First-principles data

At the r2SCAN+rVV10 level, GaAsO₄ (P2₁/c, monoclinic) shows a mean electron mass of 0.34 m_e.